Computed values

Mo4SSe2Te5 [P3m1], neutral Se vacancy (site 2 of 2), 36-atom cell
functional: r²SCAN
remark: doubtful
total magnetization of the cell: 0.122 Bohr magnetons
largest on-site spin moment: 0.038 Bohr magnetons

Nb3MoWAl [Cm]
functional: r²SCAN
average DOS within approximately ±0.4 eV of the Fermi level: 0.791 states/eV per atom
formation energy referenced to the C2/m phases of Mo$_4$WAl and Nb$_4$WAl: 2.733 meV/atom

Sc$_2$Au$_3$In [P-3m1], neutral Au antisite on the In site, 36-atom supercell
functional: GGA-PBEsol
average DOS within approximately ±0.4 eV of the Fermi level: 0.517 states/eV per atom

Ti$_3$TaC$_2$N$_2$ [R-3m]
functional: HISS
average DOS within approximately ±0.4 eV of the Fermi level: 0.280 states/eV per atom

(10-10) La$_3$IrNi$_2$Zn$_3$ surface [P-62m], thickness t = 6.2 Å
functional: vdW-DF-cx
average DOS within approximately ±0.2 eV of the Fermi level: 0.765 states/eV per atom

ordered Ta$_{0.5}$Nb$_{0.5}$W$_3$ [Cmmm], neutral W vacancy (site 1 of 3), 32-atom supercell
functional: HSEsol
average DOS within approximately ±0.4 eV of the Fermi level: 0.419 states/eV per atom

La$_2$GeMoO$_8$ [I-4], In-for-Ge substitution, 1 out of 5
functional: RS-DDH
total magnetization of the cell: 1 Bohr magnetons

(101) CaLa$_2$Cu$_2$O$_6$ surface [I4/mmm], thickness t = 7.4 Å
functional: HSE
remark: doubtful: it includes the strain energy of another functional's geometry
surface energy per unit area: 0.92 J m⁻²

Zr$_3$In$_2$Al [P4/mmm], neutral interstitial H, pure-element reservoirs, 24-atom supercell
functional: HSE
remark: doubtful: it includes the strain energy of another functional's geometry
formation enthalpy: -0.09 eV

Rh2In2Sn [P-3m1], (10-10) surface, 3.8 Å film
functional: GGA-PBEsol
E$_{vac}$ − E$_F$: 4.31 eV

(100) VMo surface [P4/nmm], thickness t = 12.2 Å
functional: HSE
remark: doubtful: the cells may differ in a second way, such as a distortion that only some of them made, so their differences needn't come from the stated change
average DOS within approximately ±0.2 eV of the Fermi level: 0.665 states/eV per atom

Mg$_2$Rh, (110)-oriented film, ≈11 Å thick, Mg → In substitution at the outermost Mg sites
functional: LDA
E$_{vac}$ − E$_F$: 4.72 eV

Mo$_2$RuCu [P4mm], Mn-for-Mo substitution (next to 2 Cu, 8 Mo and 4 Ru), 1 out of 16
functional: GGA-PBEsol
lattice parameter along the a axis: 3.152 Å
c: 5.577 Å
average of the 14 shortest interatomic distances from the doping site: 2.805 Å
relative change in mean atomic volume: -0.762 %

zinc-blende beryllium selenide [F-43m]
functional: SCAN
hole conductivity effective mass (directional harmonic mean): 0.367 m_0

Y$_{10}$Sn$_3$As$_3$ [P-62m], neutral interstitial O, 32-atom supercell
functional: HSE
average DOS within approximately ±0.4 eV of the Fermi level: 0.534 states/eV per atom

silver nickelate (AgNiO$_2$), (001)-oriented film, film thickness ~7 Å, plane indexed on the ordered lattice
functional: r²SCAN
electron affinity: 5.11 eV

Pd$_2$Au$_7$ [P-31m], Ni-for-Au substitution (next to 6 Au and 6 Pd), 1 out of 21
functional: r²SCAN
average DOS within approximately ±0.4 eV of the Fermi level: 0.465 states/eV per atom

MgSc3Au2 [P4/mmm], (110) surface, 9.7 Å film
functional: MS-B86bl
average DOS within approximately ±0.2 eV of the Fermi level: 0.920 states/eV per atom

LuCr4Al8 [I4/mmm]
functional: GGA-PBEsol
remark: doubtful
largest on-site spin moment: 0.000 Bohr magnetons
spin polarization P close to the Fermi level: 0.05 %

InGa5Al2N8 [P-42m], Sn substituting for Ga (site 1 of 2), 1 in 10
functional: r²SCAN
lattice parameter along the a axis: 4.575 Å
c: 9.114 Å
average of the 4 shortest interatomic distances from the doping site: 2.091 Å
relative change in mean atomic volume: 2.850 %

(100) ordered Sn$_{0.5}$Ge$_{0.5}$O$_2$ surface [Pmmm], thickness t = 7.6 Å
functional: r²SCAN
surface energy per unit area: 1.96 J m⁻²

MnFe$_2$CuTe$_4$ [P-42m]
functional: GGA-PBEsol
remark: not the ground state
average DOS within approximately ±0.4 eV of the Fermi level: 0.922 states/eV per atom
spin polarization P close to the Fermi level: -26.23 %
largest on-site spin moment: 2.521 Bohr magnetons
spin-orbit-induced magnetic anisotropy energy (positive for an easy axis): 0.014 meV/atom
MCA energy density (+ easy axis, − easy plane): 0.099 MJ/m³
orbital contribution to the magnetic moment of the most magnetic element: 0.057 Bohr magnetons

Ta$_2$Nb$_4$CN$_5$ [P-6m2]
functional: r²SCAN
average DOS within approximately ±0.4 eV of the Fermi level: 0.280 states/eV per atom

Ti$_2$FePtSb$_2$ [Fdd2], As-for-Sb substitution, 1 out of 8
functional: HSE
calculated largest energy gap near the Fermi level: 1.554 eV
calculated energy of the lowest unoccupied state relative to the highest occupied state: 1.554 eV